Computed values

Al2Au (Fm-3m), Y_{Au}
functional: r2SCAN
Y Bader charge: 1.59 e
local magnetic moment on Y: 0 μB
relaxation volume ΔV_rel: 7.6 Å^3
shortest yttrium-aluminum distance: 2.90 Å
shortest yttrium-gold distance: 2.99 Å

cubic Y2O3, Ge_{Y}-Ca_{Y} pair, charge 0, on the Y site with 6 O at 2.25 to 2.33 Å
functional: r2SCAN
Q_Y (Bader, single atom at r = 4.9 Å from the defect centre): 2.21 e
Q_Y (Bader, single atom at r = 6.0 Å from the defect centre): 2.20 e

interstitial Y in organosilicate glass (SiCOH) with a methyl-to-Si ratio of 1, charge +1, mean over cells
functional: r2SCAN
remark: the glass is a bond-switching model; a saddle is unconfirmed
QTAIM charge of Y at the transition state of migration: 2.15 e
total magnetization at the diffusion saddle point: 0.0 μB
d_min(Y–X), X = any atom, migration saddle point: 1.98 Å
strain energy of the glass at the transition state of migration: 9.69 eV

ScAl3 (Pm-3m), Y diffusion via vacancies, starting from Y on Al's site and a vacancy of Al, whose lowest pair has Y moved to Sc's site
functional: r2SCAN
Q_Bader(Y), lowest-energy state: 1.18 e
magnetic moment of Y in the lowest-energy state: 0.03 μB
relaxation volume in the lowest-energy state: 18.6 Å^3
minimum Y-Al distance in the ground state: 2.88 Å
minimum Y-Sc distance in the ground state: 2.96 Å

Y single atom + 21.8° 5/7 tilt GB (N-N bonds) in free-standing h-BN monolayer, where it lands from above
functional: r²SCAN+rVV10
net Bader charge of Y: 0.42 e
local magnetic moment on the Y atom from Hirshfeld partitioning: 0.49 μB
spin moment of the whole cell (N↑ − N↓): 1 μB
r_min(Y–N): 2.64 Å
r_min(Y–B): 2.75 Å

m-ZrO2, Y_{Zr}-Y_{Zr} pair, charge 0, atom: Y with 6 O at 2.16 to 2.31 Å, part of the defect
functional: r2SCAN
net Bader charge on Y in the ground state: 2.21 e

substitutional yttrium on an tungsten site in a-W36Si14N50, mean over sites
functional: r2SCAN
remark: a learned potential made the glass
net Bader charge of Y: 1.85 e
volume of the Bader basin of Y: 13.2 Å^3
magnetic moment of Y: 0 μB
separation of the yttrium atom from its closest neighbor: 2.19 Å